Computed values

We ran r²SCAN on W2Cr in No. 63 and found that its volume is 15 Å³ per atom.
We ran GFN1-xTB (tight binding) on Ti4C3Sb in C2/m and found that its volume is 11 Å³ per atom.
We ran MACE-MPA-0 (machine-learned potential) on SrCa3Pd4 in P4/mmm and found that its volume is 23 Å³ per atom.
We ran SevenNet-0 (machine-learned potential) on Au5Cu2Ni2 in No. 44 and found that its volume is 15 Å³ per atom.
When CsRb2MgBr5 in No. 71 is calculated with r²SCAN+SOC, the volume is 37 Å³ per atom.
We ran r²SCAN on Y2FeAl4Ga2 in No. 139 (remark: doubtful) and found that its volume is 18 Å³ per atom.
We ran PBE0 on Ba2TeH2 in No. 139 and found that its volume is 27 Å³ per atom.
We ran PET-MAD-S 1.6 (machine-learned potential) on Ti10B3C3Si4 in No. 10 and found that its volume is 13 Å³ per atom.
We ran HSE on Cd3Zn2Se3S2 in Cm and found that its volume is 25 Å³ per atom.
When Zr2TaSiC4 in P3m1 is calculated with GGA-PBEsol, the volume is 14 Å³ per atom.
When RuNi2Cu2 in No. 166 is calculated with r²SCAN+rVV10, the volume is 11 Å³ per atom.
When BaAgCuSeS in No. 12 is calculated with LDA, the volume is 21 Å³ per atom.
When Sc2FeC2 in No. 12 is calculated with GGA-PBEsol, the volume is 13 Å³ per atom.
We ran PET-OMat-S (machine-learned potential) on Ta5Mo in No. 123 and found that its volume is 18 Å³ per atom.
We ran GGA-PBEsol on GaPtAg6 in No. 123 and found that its volume is 16 Å³ per atom.
We ran r²SCAN on Mg2IrAl3 in No. 194 and found that its volume is 17 Å³ per atom.
When NaAuO2 in No. 63 is calculated with HSE, the volume is 15 Å³ per atom.
We ran PET-OMAD-S (machine-learned potential) on Hf2Zr3Al in Amm2 and found that its volume is 21 Å³ per atom.
We ran GGA-PBEsol on B4As3P in P-43m and found that its volume is 13 Å³ per atom.
When CaPt2In in No. 194 is calculated with SevenNet-0 (machine-learned potential), the volume is 21 Å³ per atom.
When Sb4As2S3Se6 in P-1 is calculated with rev-vdW-DF2, the volume is 25 Å³ per atom.
When Ir4YBiO12 in No. 12 is calculated with GGA-PBEsol (remark: doubtful), the volume is 12 Å³ per atom.
We ran HSE12s on Ti2CrIr in No. 123 and found that its volume is 14 Å³ per atom.
We ran LDA on Rb2InBiI6 in No. 146 and found that its volume is 44 Å³ per atom.